Calculated properties

Compound & System & Functional & Remark & log stability constant (log₁₀ K) at 25 °C \\
\hline
substitution of H$_{2}$PO$_{4}$⁻ for H$_{2}$O in aqueous [Mn(H$_{2}$O)$_{6}$]³⁺ to form [Mn(H$_{2}$PO$_{4}$)(H$_{2}$O)$_{5}$]²⁺ & ligand, in any protonation state: phosphate & ωB97M-V/C-PCM//B3LYP-D4 with no outer waters & the same calculation in ωB97M-V/SMD missed its lab check & 24.4 \\
the aqueous equilibrium [V(H2O)6]³⁺ + NO3⁻ ⇌ [V(NO3)(H2O)5]²⁺ + H2O & ligand, in any protonation state: nitrate & PBE0-D3(BJ)/SMD//B3LYP-D4 with no outer waters & the same calculation in ωB97M-V/SMD missed its lab check; the method's mean absolute error on like measurements is 10.0 log units & 4.2 \\
the aqueous equilibrium [Ni(C3H4N2)2(H2O)4]²⁺ + C3H4N2 ⇌ [Ni(C3H4N2)3(H2O)3]²⁺ + H2O & ligand, in any protonation state: imidazole & r2SCAN-D4/SMD//B3LYP-D4 with 12 explicit outer waters & the same calculation in ωB97M-V/SMD missed its lab check; the method's mean absolute error on like measurements is 2.9 log units & 2.3 \\
aqueous complexation of [Zn(H$_{2}$O)$_{6}$]²⁺ by C$_{6}$H$_{18}$N$_{4}$ yielding [Zn(C$_{6}$H$_{18}$N$_{4}$)(H$_{2}$O)$_{2}$]²⁺ + 4 H$_{2}$O & ligand, in any protonation state: triethylenetetramine & r2SCAN-D4/SMD//B3LYP-D4 with 12 explicit outer waters & the same calculation in ωB97M-V/SMD missed its lab check; the method's mean absolute error on like measurements is 2.9 log units & 14.7 \\